Simulation summary

LDA predicts that Pb3ZrTiSnO9 [Pm] has a mixing energy relative to Pb₃ZrTi₂O₉ and Pb₃ZrSn₂O₉ in the Pm structure of -0.738 meV/atom.